[r2SCAN meta-GGA] L12 Mn3Sb (Pm-3m): DOS near E_F (about ±0.2 eV) = 1.030 states/eV per atom, average electron speed at the Fermi level = 3.363 10⁵ m/s, spin polarization P close to the Fermi level = -61.83 %, highest spin moment of any atom = 3.841 μ_B
[HSE06 hybrid DFT] trigonal Rh2Pt7 (P-31m), (10-10) face, 4.1 Å thick film: DOS near E_F (about ±0.2 eV) = 1.148 states/eV per atom
[DFT-LDA] Ti8ZnSb2 (C2/m), (110) surface, 7.8 Å film: DOS near E_F (about ±0.2 eV) = 1.424 states/eV per atom
[rMS-RPBEl] ZrBi (P4/nmm), (101) surface, 13.4 Å film: DOS near E_F (about ±0.2 eV) = 0.677 states/eV per atom
[r2SCAN+D4] 9R Li (R-3m), (0001) surface, 7.4 Å film: DOS near E_F (about ±0.2 eV) = 0.494 states/eV per atom
[HSE06 hybrid DFT] orthorhombic SrRhZn (Pnma), (110) face, 7.7 Å thick film: DOS near E_F (about ±0.2 eV) = 0.406 states/eV per atom
[HSE06 hybrid DFT] hexagonal Y3NiZn2Al3 (P-62m), (10-10) face, 18.0 Å thick film: DOS near E_F (about ±0.2 eV) = 0.487 states/eV per atom
[HSE12s] monoclinic TaMoSe4 (Pm), two-dimensional (2D) nanosheet, 2-layer slab: DOS near E_F (about ±0.2 eV) = 0.382 states/eV per atom